With r2SCAN, we obtain for cubic Mg2Th (Fd-3m) a magnetic moment of 0.0 μB/atom.